α-cristobalite SiO2(101) with 2.4 OSiMe3 and 2.4 OH per nm², reaction O-H* + HfCl4 → O-HfCl3* + HCl (first ligand exchange), 1.63 nm² cell | transition-state theory on ωB97M-V//r2SCAN+rVV10 (remark: r2SCAN+rVV10 missed its lab check on barriers; the products lie above the transition state) | log10 of the surface reaction rate constant in s⁻¹, starting from the adsorbed state, at 400 °C: 7.8
reaction Ru(tmm)(CO)3* → Ru(CO)3* + tmm* on Ru(0001) precovered with 3.8 NH per nm², 1.59 nm² cell, tmm: trimethylenemethane | optB88-vdW//rev-vdW-DF2 (remark: the same calculation in rev-vdW-DF2 missed its lab check on clean surfaces' barriers; an adsorbed state may be short-lived; the barrier may be too high, as the path starts above the reactants' lowest state; DFT didn't follow the whole path) | barrier height from the adsorbed reactant to the transition state: 0.84 eV
SiF3N(CH3)2(a) → SiF2N(CH3)2(a) + F(a) on NiSi(111)-Ni/Si | r2SCAN+rVV10//rev-vdW-DF2 (remark: the same calculation in rev-vdW-DF2 missed its lab check; the saddle is mainly another motion than the bond's breaking) | barrier height from the adsorbed reactant to the transition state: 0.54 eV | apparent activation energy relative to the gas-phase reactant: -0.33 eV
amorphous In-Ga-Zn oxide (In:Ga:Zn = 2:1:1), defect-free | LAK on r2SCAN geometries (remark: such values missed their lab check; a learned potential made the glass) | mean size of the quadrupole coupling C_Q of ⁶⁷Zn (highest of 7 quenched samples): 26.3 MHz | scatter (1σ) of the mean size of the quadrupole coupling C_Q of ⁶⁷Zn (over 7 quenched samples): 2.3 MHz | mean size of the quadrupole coupling C_Q of ⁷¹Ga (mean over 7 quenched samples): 16.0 MHz | mean size of the quadrupole coupling C_Q of ⁷¹Ga (lowest of 7 quenched samples): 14.0 MHz | mean size of the quadrupole coupling C_Q of ⁷¹Ga (highest of 7 quenched samples): 17.2 MHz | scatter (1σ) of the mean size of the quadrupole coupling C_Q of ⁷¹Ga (over 7 quenched samples): 1.1 MHz
*CH2CCHC(CH2)O + *O → *CH2C(O)CHCCH + *OH on Mo(110) | harmonic transition-state theory on r2SCAN+rVV10//rev-vdW-DF2 (remark: the same calculation in rev-vdW-DF2 missed its lab check on barriers; a lower minimum lies just before the saddle) | log10 k_fwd (s⁻¹ per site, unit coverages) at 200 °C: 1.6 | log10 k_fwd (s⁻¹ per site, unit coverages) at 300 °C: 3.6 | log10 k_fwd (s⁻¹ per site, unit coverages) at 400 °C: 5.0
SiMe3(NHSiMe3) adsorbed on bare Si0.5Ge0.5(100), with buckled dimers (p(2×2)), 0.82 intact molecules per nm² | r2SCAN+rVV10 (remark: this method missed its lab check; one random arrangement of the alloy) | ΔE_ads (negative means binding): -1.04 eV
clean rhodium (111) surface, reaction SiH3* → SiH2* + H* (further dissociation; following SiH4 → SiH3* + H*; the grafted Si is bonded to three Rh of the surface), 0.99 nm² surface cell | r2SCAN+rVV10 (remark: a ligand had already left the adsorbed group, unlike in the equation; r2SCAN+rVV10's magnetism here may be an artefact; the starting fragment isn't quite the equation's) | zero-point energy difference between transition state and initial state: -0.08 eV | difference in zero-point energy between products and reactants (products minus reactants): -0.05 eV
wurtzite ZnO (space group P6_3mc), Ge-on-Zn substitution, defects of charge +2 at 1×10²⁰ cm⁻³, no scattering by free electrons or holes, mean over crystal directions | r2SCAN + T-matrix and Boltzmann transport (remark: this method missed its lab check on dopants that give free carriers; the defect's scattering is probably a little low) | phonon thermal conductivity k_ph at 300 K for a Casimir length of 20 nm: 9.39 W/(m·K) | phonon thermal conductivity k_ph at 300 K for a Casimir length of 100 nm: 17.4 W/(m·K) | phonon thermal conductivity k_ph at 300 K for a Casimir length of 1000 nm: 27.8 W/(m·K)
amorphous In-Ga-Zn oxide (In:Ga:Zn = 5:1:6), In atom (neighbours O at 2.06, 2.15, 2.18 and 2.32 Å; H at 1.81 Å; nearest metal Zn at 3.10 Å; 1.81 Å from the defect) at an O vacancy holding one H (charge -1; as H on metal; the missing O was bonded to 3 In; nearest metals In at 1.9 Å, In at 2.2 Å, In at 2.4 Å, In at 2.5 Å and Ga at 3.6 Å) | DFT-r2SCAN (remark: not checked against measurements; a learned potential made the glass; it may ionize in a larger cell; metals trap two of the electrons, and in HSE06 such forms are almost never as stable as charge +1; includes a lasting rearrangement of the glass; without the cell's charged background, about 0.2 eV higher per unit of positive charge; with the core hole its sign may differ) | initial-state contribution to the In 1s binding energy shift from the average over In atoms in the defect-free film: 0.51 eV | initial-state chemical shift of the In 1s XPS binding energy from the same atom's defect-free value: 0.56 eV
polar orthorhombic HfO2 (space group Pca2_1), F-on-O substitution, charge 0, spin 1/2, on the O site with 3 Hf at a mean 2.10 Å, about C1 symmetry, nucleus: Hf with 7 O at 2.06 to 2.22 Å, 3.38 Å from the atom with the most spin | DD-PBE0 on HSE06 geometries (remark: this charge is never the stable one; the electron may be partly the host's own) | Voronoi atomic spin population ρ: 0.021 electrons
O_i in a melt-quenched a-InGaZnO4 model, dT/dt = -270 K/ps during the quench, at a site where it rests at charge 0 as a peroxide ion, with O bonded to In at 2.17 Å, In at 2.23 Å, In at 2.24 Å, and O bonded to Ga at 1.90 Å, In at 2.25 Å | DFT-HSE06 (remark: a learned potential made the glass; not checked against measurements, and a related check on crystals missed; a single hole may be bound too weakly; one site in one model; a lower form of another sort isn't counted) | (0/-) defect level below the bottom of the conduction band: 0.65 eV | (-/2-) defect level below the bottom of the conduction band: 1.49 eV | acceptor ionization energy (0/-): 1.75 eV | (-/2-) defect level above the top of the valence band: 0.91 eV
an O vacancy with added 2 F near the interface of amorphous Al2O3 on amorphous InGaZn4O7, 0.2 Å into the amorphous Al2O3 from interface 1 | DFT-r2SCAN (remark: one site in one model; a nearby site is lower; a lower state of another sort isn't counted; not checked against measurements) | total energy gain from adding 2 free F atoms, charge state +1 throughout: 8.63 eV
Mo(NH2)Cl4* decomposition to Mo(NH)Cl4* + H* over Mo/N-terminated β-Mo2N(001) | rev-vdW-DF2 | d(N–H) at the transition state for the bond being cleaved: 1.38 Å | modulus of the imaginary harmonic frequency of the transition structure on a rigid slab: 1285 cm⁻¹ | Q_ads^TS (Bader, net): -1.41 e | zero-point energy contribution to the forward activation barrier: -0.20 eV
excess hydrogen atom in a-MoN, in one cell, at the most stable site, with nearby atoms N 1.03, Mo 2.48, N 2.61 Å away | DFT-r2SCAN (remark: a learned potential made the glass) | H vibrational frequency (frozen host, lowest of three modes): 752 cm⁻¹ | frozen-host H vibrational frequency ν_2 (second of three in ascending order): 857 cm⁻¹ | hydrogen vibrational wavenumber in the fixed host (highest of three modes): 3211 cm⁻¹
a-Si3N4 surface bearing 4.3 NH2 groups and 4.3 NH groups per nm², inhibitor layer of benzotriazole (bound by benzotriazole + NH2* → C6H4N3* + NH3), A = 1.16 nm², θ = 0.9 molecules nm⁻² | r2SCAN+rVV10 (remark: one patch of a glass that a learned potential made; the slab has a lower form) | mean N-Si bond length to the surface: 1.83 Å | average Bader partial charge of the largest surface-bound fragment of a molecule: -0.87 e | Δμ_z of the cell relative to the uninhibited surface, with z along the outward normal and positive meaning positive end outward: -0.07 e Å
solid Ca(C2H12B2N)2(dme) (C2H12B2N has SMILES [BH3-][N+]([BH3-])(C)C), P-1 molecular crystal with 4 formula units in the primitive unit cell | rev-vdW-DF2 | average length of the Ca–O bonds: 2.399 Å | average length of the Ca–B bonds: 2.762 Å | shortest intermolecular boron–hydrogen contact distance: 2.69 Å | shortest intermolecular H···H distance: 2.11 Å | shortest intermolecular oxygen–hydrogen contact distance: 2.47 Å